Relaxed structures from a DFT study of a Si vacancy near the interface of SiO2 on 4H-SiC(1-100)

They can include metastable forms and reference structures, such as a clean host or a free molecule. Learned potentials proposed many of the starting structures, and made any amorphous part.

A periodic cell (C80H4O69Si111, charge -4), relaxed in HSE06:
264
Lattice="12.3112 0 0 0 10.0772 0 -0.1149 0.7693 25.09" pbc="T T T"
Si 7.635 5.166 0.211
Si 4.536 5.282 0.194
C 7.776 7.07 0.205
C 4.617 7.196 0.16
H 3.04 10.028 0.175
Si 1.485 5.296 0.339
C 1.499 7.187 0.252
Si 10.756 5.146 0.382
C 10.752 7.037 0.38
Si 6.105 2.689 1.149
Si 3.034 2.784 1.139
C 9.159 4.54 1.138
C 6.082 4.576 1.052
Si 6.177 7.771 1.072
Si 12.302 2.647 1.179
Si 9.194 2.694 1.244
C -0.002 4.536 1.184
C 3.042 4.68 1.188
Si 3.066 7.765 1.156
Si 9.224 7.756 1.22
Si 12.287 7.761 1.211
C 3.051 9.632 1.197
C 12.242 9.639 1.202
C 6.178 9.654 1.154
C 9.201 9.652 1.186
Si 4.603 0.202 2.032
C 1.538 2.087 2.03
C 4.56 2.102 1.998
Si 1.51 0.193 2.064
Si 7.67 0.189 2.103
Si 10.732 0.186 2.12
C 7.639 2.085 2.065
C 10.75 2.08 2.073
C 6.157 7.115 2.848
Si 6.117 5.217 2.893
Si 9.187 5.212 2.941
C 3.061 7.137 2.921
C 12.293 7.101 2.949
Si 12.289 5.201 2.974
Si 3.05 5.25 2.969
C 9.214 7.107 2.951
Si 1.518 2.704 3.836
Si 4.576 2.708 3.812
Si 7.659 2.703 3.843
C 1.518 4.595 3.841
C 4.593 4.599 3.799
C 7.647 4.592 3.797
C 10.733 4.59 3.816
Si 7.669 7.737 3.829
Si 4.611 7.754 3.8
C 1.506 9.635 3.816
C 4.608 9.641 3.784
C 7.668 9.623 3.831
C 10.742 9.62 3.85
Si 10.749 2.7 3.854
Si 1.519 7.749 3.852
Si 10.754 7.734 3.865
Si 3.059 0.18 4.705
Si 6.129 0.182 4.72
Si 9.204 0.178 4.743
C 3.053 2.078 4.686
C 6.117 2.078 4.682
C 9.202 2.077 4.703
C 12.287 2.079 4.701
Si 12.286 0.18 4.753
Si 1.506 5.226 5.64
Si 4.588 5.227 5.598
Si 7.664 5.226 5.603
Si 10.742 5.225 5.62
C 1.516 7.118 5.606
C 4.603 7.121 5.562
C 7.668 7.115 5.58
C 10.748 7.113 5.609
C 3.06 9.636 6.435
Si 3.031 2.694 6.487
Si 6.127 2.698 6.472
Si 9.225 2.695 6.508
Si 12.277 2.693 6.511
C 3.059 4.586 6.478
C 6.122 4.588 6.455
C 9.202 4.586 6.467
C 12.27 4.589 6.49
Si 6.136 7.746 6.482
Si -0.029 7.753 6.535
Si 3.06 7.754 6.504
Si 9.21 7.756 6.511
C -0.029 9.627 6.487
C 6.133 9.631 6.47
C 9.206 9.637 6.465
C 1.5 2.073 7.342
C 4.59 2.073 7.312
C 7.665 2.076 7.339
C 10.749 2.083 7.381
Si 1.503 10.242 7.429
Si 4.579 10.249 7.362
Si 7.685 10.254 7.38
Si 10.76 10.247 7.459
Si 6.121 5.226 8.239
C 6.144 7.116 8.235
Si 3.054 5.23 8.281
Si 9.209 5.236 8.264
Si 12.261 5.234 8.3
C 3.076 7.096 8.254
C 9.197 7.102 8.251
C 12.272 7.114 8.281
Si 4.58 2.695 9.079
Si 7.678 2.698 9.125
C 1.513 4.602 9.118
C 7.651 4.587 9.08
Si 4.61 7.745 9.129
Si 7.687 7.765 9.137
C 1.619 9.573 9.058
C 4.611 9.622 9.118
C 7.667 9.644 9.142
C 10.641 9.587 9.092
Si 1.434 2.672 9.15
Si 10.806 2.689 9.212
C 4.611 4.585 9.152
C 10.704 4.618 9.185
Si 1.501 7.804 9.158
Si 10.738 7.815 9.185
C 3.05 2.04 9.884
C 6.109 2.068 9.938
C 9.197 2.079 10.002
Si 2.997 10.205 9.969
Si 6.128 10.258 9.969
Si 9.283 10.261 10.015
C -0.016 2.255 10.085
Si 7.654 5.24 10.822
Si 1.462 5.242 10.893
C 1.501 7.129 10.936
C 4.657 7.113 10.916
C 7.679 7.138 10.922
Si 4.634 5.221 10.96
Si 10.727 5.269 10.998
C 10.711 7.157 10.988
Si 3.006 2.681 11.571
Si 6.061 2.669 11.685
C 3.027 4.579 11.721
C 6.135 9.681 11.739
Si -0.022 2.716 11.824
Si 9.223 2.678 11.763
C 6.202 4.549 11.831
C 9.118 4.562 11.757
Si 3.081 7.705 11.752
Si 6.169 7.811 11.798
Si 9.196 7.84 11.844
C 3.061 9.566 11.778
C 9.222 9.705 11.833
C -0.049 4.636 11.919
Si -0.047 7.823 11.851
C -0.028 9.551 12.21
C 1.601 2.051 12.619
C 4.507 2.091 12.565
C 7.597 2.125 12.61
Si 4.571 10.271 12.608
Si 7.656 10.334 12.63
C 10.732 2.103 12.693
Si 1.529 10.223 12.679
Si 10.79 10.304 12.801
O 8.689 4.943 13.122
O 3.28 6.915 13.216
O 12.177 7.031 13.326
Si 2.969 5.327 13.411
O 6.379 7.503 13.443
Si 7.152 4.439 13.467
O 8.97 7.572 13.493
Si 0.078 5.462 13.57
H 10.675 2.533 13.698
O 2.103 2.573 13.903
O 7.308 2.838 13.86
H 4.666 9.836 14.018
Si 3.734 2.783 14.068
O 1.56 5.242 14.193
O 7.577 9.738 14.165
O 3.989 4.406 14.317
Si 7.656 8.118 14.281
O 1.967 9.883 14.271
O 10.612 10.011 14.484
O 11.405 5.013 14.806
O 6.641 5.115 14.828
O 4.146 2.091 15.465
Si 1.789 9.082 15.62
O 2.774 7.776 15.762
O 7.671 7.84 15.9
O 0.242 8.642 15.856
Si 11.152 9.469 15.878
Si 11.329 4.644 16.349
Si 6.09 5.164 16.322
O 11.012 3.062 16.494
O 5.073 6.427 16.454
O 10.009 8.629 16.665
Si 3.983 7.55 16.804
O 2.265 10.082 16.842
Si 4.178 2.846 16.874
O 5.457 3.804 16.935
O 11.479 0.571 16.951
O 2.938 3.854 17.134
O 10.112 5.407 17.088
O 4.638 9.038 17.097
O 0.418 4.904 17.179
O 7.394 5.25 17.242
Si 8.526 8.336 17.202
Si 11.688 2.019 17.513
Si 3.611 10.165 17.722
O 0.927 2.407 17.764
O 4.2 1.589 17.915
Si 1.513 3.912 17.854
Si 8.772 5.516 17.975
O 7.803 9.622 17.968
O 3.275 7.131 18.218
O 8.652 7.119 18.319
O 11.033 2.202 18.981
O 8.848 4.362 19.146
O 3.276 9.626 19.226
O 1.789 4.322 19.399
Si 3.367 8.038 19.548
Si 8.021 10.198 19.491
O 9.592 9.817 19.658
O 7.879 1.785 19.786
O 4.832 7.747 20.16
Si 8.537 3.257 20.312
O 11.723 8.21 20.363
O 2.104 7.653 20.459
O 7.012 9.318 20.471
Si 11.263 2.203 20.571
Si 10.681 9.404 20.768
Si 1.201 4.366 20.895
O 11.524 0.682 21.078
O 9.873 2.816 21.123
O 0.167 3.135 21.078
O 0.412 5.782 21.059
Si 0.641 7.388 21.075
Si 6.112 8.073 21.079
O 6.94 6.688 21.262
O 7.761 4.192 21.433
O 2.433 4.17 21.96
O 9.696 8.962 21.957
Si 7.803 5.652 22.178
O 9.247 6.425 22.345
O 5.481 8.359 22.528
O 0.652 7.925 22.58
Si 9.386 7.882 23.087
O 2.944 8.995 23.138
Si 2.742 4.528 23.516
Si 4.482 8.941 23.639
O 7.328 5.472 23.722
Si 1.418 8.807 23.68
O 0.766 10.312 23.697
O 4.988 10.502 23.733
O 4.094 5.434 23.759
O 7.661 0.905 23.867
O 10.499 0.874 23.905
O 1.459 5.441 23.916
O 8.009 8.223 23.91
H 10.691 5.514 24.054
O 10.658 8.108 24.06
Si 11.985 1.04 24.595
Si 6.187 1.12 24.572
Si 9.079 1.209 24.629
O 2.861 3.274 24.567
O 5.971 2.728 24.748
O -0.09 2.657 24.776
O 9.088 2.829 24.823

A periodic cell (C160H8O138Si223, charge +2), relaxed in HSE06:
529
Lattice="12.3112 10.0772 0 -12.3112 10.0772 0 -0.1149 0.7693 25.09" pbc="T T T"
Si -4.679 5.167 0.202
Si 4.536 5.276 0.179
C -4.536 7.071 0.223
C 7.775 7.074 0.205
C -7.69 7.189 0.174
C 4.618 7.191 0.162
H -9.257 10.025 0.196
H 3.04 10.027 0.191
Si -4.679 15.245 0.185
Si 4.536 15.354 0.186
Si 1.488 5.29 0.328
C 1.499 7.18 0.255
Si 1.489 15.369 0.327
C 1.503 17.258 0.254
Si -1.554 5.143 0.371
C -1.56 7.035 0.386
Si -1.555 15.221 0.361
C -1.56 17.112 0.373
Si 3.037 2.782 1.13
C -3.151 4.541 1.15
Si -9.242 7.758 1.142
Si -6.133 7.768 1.074
Si 3.069 7.758 1.134
Si 6.178 7.769 1.057
Si 3.036 12.863 1.13
C -3.152 14.616 1.139
C -6.226 14.651 1.059
C 6.083 14.653 1.071
Si -0.005 2.646 1.174
Si -3.114 2.696 1.244
C -0.001 4.533 1.193
C 3.045 4.675 1.196
Si -3.086 7.754 1.221
Si -0.02 7.756 1.196
Si 9.226 7.756 1.205
C -9.253 9.626 1.219
C -3.104 9.65 1.217
C -0.066 9.635 1.222
C 3.053 9.627 1.215
C -6.127 9.651 1.194
C 6.182 9.653 1.173
C 9.206 9.652 1.195
Si -0.008 12.726 1.176
Si -6.203 12.766 1.154
Si -3.117 12.772 1.246
Si 6.108 12.769 1.153
C -0.003 14.61 1.188
C 3.043 14.753 1.2
Si -0.02 17.835 1.19
C -0.063 19.713 1.211
C 1.541 2.084 2.044
Si -7.705 10.276 2.041
Si 4.607 10.279 2.023
C -7.75 12.175 2.017
C 1.539 12.162 2.046
C 4.559 12.177 2.016
C -1.557 2.079 2.089
Si -10.799 10.268 2.054
Si -4.63 10.265 2.119
Si -1.574 10.262 2.122
Si 1.509 10.27 2.053
Si 7.68 10.266 2.096
Si 10.736 10.261 2.107
C -4.667 12.16 2.088
C -1.557 12.155 2.094
C 7.644 12.163 2.082
Si -6.191 5.216 2.888
Si -3.122 5.211 2.929
Si 6.122 5.213 2.875
C -6.149 7.115 2.878
C 3.066 7.135 2.928
C 6.163 7.113 2.858
Si -3.122 15.287 2.919
C 3.065 17.213 2.935
Si -0.019 5.196 2.958
Si 3.056 5.246 2.953
C -3.09 7.107 2.974
C -0.015 7.098 2.959
Si -0.021 15.277 2.954
Si 3.054 15.327 2.958
C -3.09 17.182 2.957
C -0.015 17.175 2.952
Si -1.559 2.702 3.844
Si 1.523 2.701 3.822
C -4.658 4.595 3.818
C -1.574 4.591 3.831
C 4.597 4.595 3.809
Si -7.698 7.748 3.797
Si -4.634 7.734 3.832
Si -1.551 7.728 3.85
Si 1.525 7.74 3.824
Si 4.621 7.747 3.776
Si 7.678 7.733 3.811
C -10.8 9.631 3.836
C -7.702 9.636 3.825
C 1.512 9.63 3.841
C 4.612 9.636 3.807
Si -7.732 12.781 3.802
Si -4.652 12.781 3.838
Si -1.563 12.781 3.845
Si 1.523 12.785 3.82
Si 4.582 12.787 3.801
Si 7.663 12.784 3.836
C -4.657 14.668 3.809
C -1.575 14.665 3.826
C 4.592 14.675 3.82
Si -1.552 17.806 3.841
Si 1.522 17.821 3.831
C 1.522 4.593 3.851
C -4.619 9.622 3.885
C -1.555 9.618 3.891
C 7.684 9.621 3.852
C 10.748 9.619 3.865
C 1.518 14.67 3.853
Si -0.02 0.181 4.729
C -0.02 2.082 4.721
Si -9.253 10.254 4.708
Si -6.174 10.261 4.723
Si -0.01 10.266 4.737
Si 3.067 10.261 4.679
Si 6.143 10.263 4.699
Si 9.217 10.258 4.737
C -9.258 12.152 4.708
C -6.191 12.154 4.7
C -3.101 12.156 4.732
C -0.019 12.155 4.725
C 3.05 12.151 4.709
C 6.121 12.156 4.695
C 9.21 12.158 4.728
Si -3.083 10.262 4.769
Si -4.644 5.229 5.596
Si -1.57 5.226 5.602
Si 1.513 5.22 5.616
Si 4.601 5.218 5.577
C -7.707 7.118 5.59
C -4.628 7.123 5.615
C -1.554 7.119 5.628
C 1.522 7.119 5.615
C 4.617 7.115 5.565
C 7.682 7.114 5.59
Si -4.645 15.301 5.584
Si -1.57 15.299 5.598
Si 1.508 15.299 5.62
Si 4.592 15.299 5.591
C -1.555 17.186 5.616
C 1.517 17.19 5.617
Si -3.095 2.71 6.495
Si -0.03 2.706 6.488
C -3.1 4.606 6.497
C -0.037 4.606 6.508
C 3.06 4.593 6.494
Si -6.172 7.742 6.485
Si -0.021 7.736 6.498
Si 3.084 7.723 6.453
Si 6.152 7.739 6.462
Si -3.087 7.753 6.51
C -9.258 9.622 6.492
C -6.165 9.63 6.499
C 3.085 9.611 6.467
C 6.154 9.626 6.47
C 9.225 9.628 6.508
Si -9.264 12.774 6.471
Si -6.186 12.777 6.46
Si -3.108 12.788 6.491
Si -0.038 12.782 6.484
Si 3.056 12.774 6.472
Si 6.136 12.782 6.454
C -6.184 14.664 6.465
C -3.103 14.67 6.488
C -0.037 14.662 6.507
C 3.047 14.657 6.507
C 6.124 14.667 6.473
Si -3.093 17.816 6.491
Si -0.025 17.812 6.508
Si 3.06 17.808 6.492
C -0.024 19.702 6.506
C -3.053 9.642 6.566
C -0.002 9.621 6.559
Si 1.573 10.247 7.314
Si 4.626 10.255 7.326
C 4.594 12.144 7.321
C -7.72 12.15 7.331
C -1.556 2.09 7.401
C 1.5 2.078 7.361
Si -10.8 10.256 7.38
Si -7.717 10.254 7.361
Si -4.628 10.268 7.384
Si 7.687 10.263 7.364
Si 10.759 10.264 7.398
C 1.493 12.113 7.374
C -4.645 12.157 7.362
C -1.56 12.18 7.403
C 7.669 12.158 7.352
Si -1.514 10.309 7.46
C 3.094 7.113 8.246
C 6.16 7.11 8.232
Si -6.185 15.297 8.226
Si 6.119 15.297 8.236
Si -3.093 5.246 8.272
Si -0.048 5.227 8.285
Si 3.063 5.2 8.272
C -6.164 7.113 8.257
C -3.07 7.162 8.296
C -0.022 7.168 8.301
Si -3.106 15.297 8.264
Si -0.062 15.285 8.286
Si 3.035 15.266 8.293
C -3.093 17.189 8.271
C -0.039 17.178 8.295
C 3.051 17.168 8.283
Si 1.482 2.692 9.126
C -4.653 4.605 9.097
C 1.49 4.596 9.145
Si -7.696 7.72 9.149
Si 1.569 7.667 9.112
Si 4.653 7.717 9.127
Si 7.684 7.745 9.147
C -7.714 9.607 9.127
C 4.615 9.598 9.083
C 7.685 9.631 9.136
Si 1.438 12.687 9.141
Si -7.726 12.776 9.078
Si -4.671 12.791 9.121
Si 4.586 12.768 9.064
Si 7.665 12.79 9.113
C -4.66 14.672 9.098
Si -1.559 2.715 9.184
C -1.58 4.618 9.215
C 4.609 4.593 9.164
Si -4.635 7.747 9.164
Si -1.556 7.791 9.234
C -10.811 9.623 9.16
C -4.611 9.633 9.156
C 10.759 9.636 9.178
Si -1.599 12.771 9.182
C 1.445 14.589 9.17
C -1.586 14.656 9.226
C 4.596 14.652 9.17
Si -1.579 17.822 9.188
Si 1.506 17.811 9.158
C -1.384 9.755 9.341
Si 3.091 10.193 9.931
C -9.265 12.124 9.911
C 3.015 12.071 9.891
C 6.101 12.143 9.943
Si -9.255 10.223 10.013
Si -6.189 10.265 10.002
Si 6.14 10.264 9.979
Si 9.219 10.276 10.042
C -6.213 12.146 9.96
C -3.146 12.166 10.033
C 9.193 12.162 10.015
C -0.018 2.105 10.112
Si -3.128 10.307 10.095
Si -0.024 20.347 10.091
C -0.127 11.927 10.166
C -0.437 10.429 10.315
Si -4.674 5.234 10.845
Si -4.677 15.317 10.841
Si 1.468 5.24 10.905
C -7.658 7.106 10.933
C -4.646 7.135 10.944
C 4.662 7.117 10.91
C 7.673 7.136 10.93
C 1.508 7.173 10.89
Si 1.461 15.292 10.919
C 1.504 17.184 10.931
Si 4.642 5.221 10.971
Si -1.609 5.258 11.02
C -1.631 7.154 10.996
Si -1.611 15.331 11.022
Si 4.638 15.29 10.977
C -1.611 17.222 10.994
C -0.099 9.745 11.624
Si -9.291 12.784 11.604
Si 3.021 12.767 11.592
C 3.019 4.608 11.728
Si 3.108 7.698 11.742
Si -0.068 7.808 11.725
C 3.018 9.566 11.695
C 6.118 9.677 11.739
Si -6.264 12.76 11.71
Si 6.062 12.754 11.694
C 3.019 14.648 11.722
C -3.204 4.567 11.782
Si -6.156 7.804 11.838
Si 6.171 7.805 11.825
C -9.252 9.565 11.793
C -6.193 9.68 11.764
C 9.209 9.701 11.829
Si -3.134 12.783 11.802
Si 9.201 12.764 11.788
C -6.117 14.632 11.848
C 6.195 14.622 11.846
C -3.21 14.651 11.786
Si -0.041 17.831 11.812
Si 3.094 17.766 11.773
Si -0.021 2.767 11.928
C -0.055 4.683 11.927
Si -3.17 7.816 11.887
C -3.127 9.7 11.851
C -0.067 14.695 11.915
Si -3.147 17.901 11.873
C -0.027 19.699 11.886
Si -0.04 12.804 11.963
C 1.602 2.064 12.65
Si 1.521 10.256 12.579
Si 4.558 10.283 12.586
C 1.603 12.134 12.648
C -7.816 12.18 12.583
C -4.731 12.205 12.638
C 4.499 12.162 12.555
C 7.592 12.2 12.62
C -1.584 2.096 12.708
Si -10.754 10.228 12.695
Si -7.743 10.286 12.651
Si -4.705 10.34 12.685
Si 7.634 10.335 12.658
C -1.618 12.178 12.747
Si -1.626 10.326 12.791
Si 10.752 10.297 12.789
O -3.63 4.943 13.133
O -3.633 15.029 13.134
O 3.272 6.946 13.191
O -0.047 7.192 13.241
O 3.261 16.983 13.219
O -0.086 17.15 13.301
Si 2.977 5.356 13.433
O 6.373 7.511 13.449
Si 2.972 15.396 13.433
O -5.942 7.51 13.462
O -3.36 7.574 13.512
Si -5.174 14.535 13.517
Si 7.14 14.521 13.516
O -3.357 17.653 13.499
Si 0.074 5.588 13.602
Si 0.063 15.559 13.616
H -1.656 2.478 13.736
H -1.697 12.562 13.772
O 2.105 2.555 13.923
O 2.126 12.559 13.928
O -5.015 12.923 13.87
O 7.296 12.907 13.857
H 4.501 9.784 13.974
O 1.609 9.626 14.067
H -7.691 9.843 14.057
Si 3.765 12.844 14.105
Si -8.567 12.874 14.119
O 1.551 5.308 14.169
O -10.584 9.733 14.223
O -4.717 9.732 14.192
O 7.58 9.733 14.168
O 1.548 15.286 14.168
O 3.984 4.423 14.3
Si -4.677 8.103 14.346
Si 7.643 8.108 14.332
O -1.437 9.782 14.304
O 3.993 14.466 14.288
O 10.803 9.834 14.354
O -5.696 5.117 14.845
O -0.925 5.209 14.806
O -0.937 15.138 14.801
O -5.689 15.21 14.846
O -8.128 12.182 15.478
O 4.229 12.17 15.462
Si 1.745 8.997 15.57
O 2.781 7.749 15.686
O 2.78 17.833 15.744
Si 1.755 19.096 15.674
O -4.674 7.835 15.932
O 7.649 7.845 15.922
O 0.236 8.523 15.936
Si -1.122 9.409 15.872
Si -1.135 19.518 15.89
O 0.225 18.631 15.955
O -1.26 3.145 16.404
Si -0.961 4.735 16.361
O -7.246 6.423 16.44
O 5.057 6.419 16.424
Si -0.989 14.76 16.379
Si -6.215 15.254 16.373
Si 6.1 15.254 16.377
O -1.317 13.18 16.47
O -2.372 8.697 16.562
O 9.947 8.711 16.605
O 2.3 10.142 16.584
O -0.799 10.715 16.733
Si -8.329 7.542 16.828
Si 3.966 7.534 16.794
O -10.029 10.112 16.755
O 11.507 10.744 16.759
Si -8.115 12.931 16.917
Si 4.196 12.927 16.9
O -6.824 13.874 16.945
O 4.6 9.033 17.037
O 5.477 13.882 16.959
O 2.96 3.876 17.094
O 0.466 4.968 17.125
O -2.179 5.465 17.105
O -7.688 9.04 17.074
O 2.941 13.93 17.063
O 0.441 15.003 17.133
O -2.195 15.545 17.083
O -4.882 5.29 17.231
Si -3.81 8.37 17.239
Si 8.5 8.376 17.241
O -4.897 15.377 17.242
Si -0.615 2.079 17.441
Si -0.621 12.109 17.462
Si 3.556 10.161 17.632
O 0.932 2.46 17.7
Si -8.714 10.161 17.717
O 0.928 12.5 17.692
Si 1.537 3.957 17.835
Si 1.528 14 17.828
O 4.156 11.646 17.89
O -8.126 11.659 17.919
Si -3.519 5.546 18.008
O -4.526 9.656 17.964
O 7.766 9.654 17.965
Si -3.525 15.627 18.004
O 3.242 7.112 18.182
O 3.264 17.2 18.22
O -3.636 7.157 18.328
O -3.641 17.235 18.33
O -1.288 2.179 18.897
O -1.269 12.18 18.926
O -3.459 4.383 19.148
O 3.098 9.603 19.081
O -3.447 14.454 19.134
O -9.1 9.611 19.188
O 1.814 4.359 19.37
O 1.815 14.401 19.363
Si 3.303 8.047 19.51
Si -4.303 10.219 19.507
Si 8.004 10.22 19.504
Si -8.971 8.033 19.561
O -2.737 9.796 19.648
O 9.571 9.797 19.634
O -4.432 11.878 19.783
O 7.875 11.879 19.785
O 4.785 7.852 20.115
O -7.501 7.777 20.165
Si -3.767 13.346 20.307
Si 8.542 13.343 20.314
O 2.07 7.644 20.444
O -0.625 8.184 20.37
O -0.62 18.259 20.371
Si -1.038 2.19 20.501
O -5.313 9.327 20.466
O 6.999 9.331 20.471
Si -1.037 12.249 20.529
O 2.079 17.723 20.461
Si -1.652 9.391 20.77
Si -1.645 19.476 20.75
Si 1.206 4.358 20.867
Si 1.21 14.425 20.863
O 0.191 3.109 20.987
Si 6.08 8.09 21.049
O 11.526 10.751 21.018
O 0.192 13.177 20.998
O 0.41 15.831 21.043
O -2.411 2.817 21.074
O 0.402 5.76 21.059
Si 0.612 7.367 21.07
Si -6.206 8.08 21.076
O -0.8 10.741 21.075
O -2.411 12.901 21.073
Si 0.616 17.441 21.072
O 6.891 6.689 21.23
O -5.376 6.694 21.259
O -4.538 14.283 21.424
O 7.777 14.272 21.443
O 2.429 14.229 21.95
O 2.425 4.152 21.951
O -2.638 8.981 21.974
O 9.687 9.007 21.968
Si -4.517 5.656 22.176
Si -4.536 15.749 22.15
O -3.101 16.535 22.338
O -3.077 6.431 22.376
O -6.815 8.363 22.54
O 5.468 8.352 22.516
O 0.639 7.904 22.581
O 0.64 17.971 22.586
Si -2.936 7.892 23.093
O -9.365 8.975 23.145
O 2.937 8.987 23.146
Si -2.942 17.986 23.073
Si 2.74 4.508 23.497
Si 2.742 14.586 23.497
Si -7.827 8.934 23.633
Si 4.478 8.937 23.621
O -5 5.475 23.73
Si 1.409 8.795 23.66
O -11.539 10.299 23.705
O 0.767 10.303 23.716
O -5.002 15.561 23.71
Si 1.416 18.868 23.658
O 4.09 5.417 23.766
O -7.335 10.494 23.779
O 4.98 10.495 23.758
O 4.092 15.495 23.772
O 1.459 5.418 23.925
O -4.302 8.242 23.945
O 8.002 8.253 23.927
O -1.813 10.938 23.93
O 10.505 10.949 23.916
O -4.653 10.969 23.9
O 7.659 10.985 23.881
O 1.46 15.495 23.924
H -1.621 15.572 24.04
H -1.618 5.494 24.052
O -1.659 8.112 24.073
O -1.666 18.187 24.06
Si -0.318 1.037 24.582
O 2.862 3.265 24.578
Si -0.325 11.112 24.591
Si -6.127 11.191 24.586
Si 6.184 11.197 24.569
Si -3.233 11.279 24.636
Si 9.082 11.288 24.619
O 2.86 13.343 24.578
O -0.082 2.652 24.789
O -0.089 12.727 24.794
O -6.338 12.798 24.772
O 5.967 12.803 24.768
O -3.22 12.898 24.842
O 9.093 12.907 24.836
